Computed values

| Compound | Symmetry | System | Method | Average DOS within approximately ±0.2 eV of the Fermi level [states/eV per atom] | Degree of spin polarisation around EF [%] | Largest atomic spin magnetic moment [μ_B] |
|---|---|---|---|---|---|---|
| ErZrCo2 | Fm-3m, no. 225 | +1.5% (110) biaxial strain | HISS | 0.350 | 38.12 | 2.736 |